* the reaction Al(CH3)Cl2* → Al(CH3)Cl* + Cl* on Al-terminated Ni2Al3(10-11): rev-vdW-DF2 aluminum-chlorine distance in the activated complex (bond being broken) 3.44 Å, rigid-slab imaginary frequency at the first-order saddle point, given as a positive number 68 cm-1, net Bader charge of the adsorbate at the transition state -1.46 e, ZPE difference between transition state and initial state -0.02 eV
* AlCl₃* dissociation to AlCl₂* and Cl* on the Al/Ir-terminated IrAl(110) surface at a preadsorbed PF₃ coverage of 2.9 nm⁻², A = 1.02 nm²: rev-vdW-DF2 aluminum-chlorine distance in the activated complex (bond being broken) 3.27 Å, rigid-slab imaginary frequency at the first-order saddle point, given as a positive number 17 cm-1, net Bader charge of the adsorbate at the transition state -0.05 e, ZPE difference between transition state and initial state -0.01 eV
* the reaction AlHCl* → AlH* + Cl* on Al/Cu-terminated θ-CuAl2(101): rev-vdW-DF2 aluminum-chlorine distance in the activated complex (bond being broken) 2.79 Å, rigid-slab imaginary frequency at the first-order saddle point, given as a positive number 60 cm-1, net Bader charge of the adsorbate at the transition state -0.26 e, ZPE difference between transition state and initial state -0.02 eV
* elementary step AlCl* → Al* + Cl* on the mixed Al/Rh-terminated RhAl(110) surface bearing 8.9 pre-adsorbed O per nm², A = 1.01 nm²: rev-vdW-DF2 (remark: the saddle has no imaginary mode on a rigid slab; the surface itself rearranges; the layer rearranges into a higher form than its reference, and a lower one may exist; may include a further rebuilding of the surface) aluminum-chlorine distance in the activated complex (bond being broken) 3.06 Å, net Bader charge of the adsorbate at the transition state 1.87 e, ZPE difference between transition state and initial state -0.01 eV
* AlH(CH₃)Cl* dissociation to AlH(CH₃)* + Cl* on the RuAl(110) surface exposing both Al and Ru: rev-vdW-DF2 aluminum-chlorine distance in the activated complex (bond being broken) 2.64 Å, rigid-slab imaginary frequency at the first-order saddle point, given as a positive number 46 cm-1, net Bader charge of the adsorbate at the transition state 0.20 e, ZPE difference between transition state and initial state -0.02 eV
* AlClI(ads) → AlI(ads) + Cl(ads) on Al/Cu-terminated η2-CuAl(001) in the b < c < a axis setting: rev-vdW-DF2 aluminum-chlorine distance in the activated complex (bond being broken) 3.01 Å, rigid-slab imaginary frequency at the first-order saddle point, given as a positive number 61 cm-1, net Bader charge of the adsorbate at the transition state -0.99 e, ZPE difference between transition state and initial state -0.02 eV